Crystal & Symmetry & Case & Theory & Remark & Static dielectric constant κ \\
\hline
trigonal Al1 B5 N6 & P3m1 & pressurized to 3 GPa & PBEsol & - & 8 \\
cubic Ge1 Hf5 N8 & F-43m & - & PBEsol & doubtful & 62 \\
hexagonal lithium tantalum oxide (LiTaO2) & P6_3/mmc & - & PBEsol & - & 14 \\
tetragonal Ag2 Ba2 O2 S2 Zn1 & I4/mmm & - & PBEsol & doubtful & 23 \\